Simulation summary

| Formula | Method | Interface separation energy [J m-2] | Shortest interfacial contact distance [angstrom] | Dipole-induced potential shift at the interface [eV] |
|---|---|---|---|---|
| InSe(0001) [P-6m2] on top of Dy₂O₂Te(102) | r2SCAN+rVV10 | 0.38 | 3.28 | 0.57 |
| As₂Te₃(001) on top of cubic ZnS(100) | r2SCAN+rVV10 | 0.40 | 2.64 | -0.71 |